DFT results

With RPBE//rev-vdW-DF2, we obtain for the reaction MoCp2Cl2* → Mo(cyclo[CCHCHCHCH])CpCl2* + H* on Mo(110) precovered with 5.7 CH3 per nm² (A = 1.75 nm²) (remark: an adsorbed state may be short-lived; the reactant is unbound in this method, so this means little) a transition-state energy relative to the adsorbed reactant of 0.28 eV.

Calculations on the reaction Ir(MeCp)(cod)* → Ir(cyclo[C(CH2)CHCHCHCH])(cod)* + H* on Ir(100) (cod: 1,5-cyclooctadiene) with rev-vdW-DF2 (remark: this method missed its lab check) yield a transition-state energy relative to the adsorbed reactant of 0.56 eV and a transition-state level on the energy profile, with the gas-phase reactant as zero of -1.14 eV.

Calculations on N2H4* → NH2NH* + H* on Rh(211) at an hfac precoverage of 1.7 nm⁻² (1.78 nm² cell, hfac: hexafluoroacetylacetonate) with rev-vdW-DF2 (remark: this method missed its lab check on clean surfaces' barriers; the layer rearranges into a higher form than its reference, and a lower one may exist; the layer has a lower arrangement that the search missed; the barrier may be too high, as the path starts above the reactants' lowest state; the search may have missed a lower arrangement of the layer) yield a transition-state energy relative to the adsorbed reactant of 1.32 eV and a reverse reaction barrier with respect to separately adsorbed products of 1.18 eV.

With rev-vdW-DF2, we obtain for CH3CH2OH* → CH3CHOH* + H* on Ru(0001) at a DMBD precoverage of 1.3 nm⁻² (1.59 nm² cell, dmbd: 2,3-dimethylbutadiene) (remark: this method missed its lab check on clean surfaces' barriers) a transition-state energy relative to the adsorbed reactant of 0.75 eV and a reverse reaction barrier with respect to separately adsorbed products of 0.90 eV.

Calculations on the reaction Al(CH3CH(CH2)CH3)(Me-amd)* → Al(CH3CH(CH2)CH3)* + Me-amd* on Al-terminated NiAl(100) (Me-amd: N,N'-dimethylacetamidinate) with rev-vdW-DF2 (remark: this method missed its lab check; DFT didn't follow the whole path) yield a transition-state energy relative to the adsorbed reactant of 0.80 eV.

Calculations on the reaction CH3* → CH2* + H* on Al/Cu-terminated η2-CuAl(001) (axes b < c < a) with rev-vdW-DF2 (remark: this method missed its lab check) yield a transition-state energy relative to the adsorbed reactant of 1.75 eV.

With rev-vdW-DF2, we obtain for the elementary step *SiCl4 → *SiCl3 + *Cl on Si-terminated C54-TiSi2(111) in the presence of 8.8 preadsorbed CH3 per nm² (A = 1.36 nm²) (remark: this method missed its lab check on clean surfaces' barriers; the surface itself rearranges; may include a further rebuilding of the surface; the barrier may be too low, as DFT didn't follow the whole path) a transition-state energy relative to the adsorbed reactant of 1.62 eV and a transition-state level on the energy profile, with the gas-phase reactant as zero of 1.28 eV.

Calculations on the MoSi2(110) surface step CH3N(a) → CH3(a) + N(a) (tetragonal phase, Mo/Si-terminated) with RPBE//rev-vdW-DF2 yield a transition-state energy relative to the adsorbed reactant of 1.64 eV.